We ran GGA-PBEsol on Ni5AuTe8 (I-4m2) and found that its density of states within about 0.4 eV of the Fermi energy is 0.610 states/eV per atom.
We ran r²SCAN on GaPd3Sr (P4/nmm) and found that its density of states within about 0.4 eV of the Fermi energy is 0.338 states/eV per atom.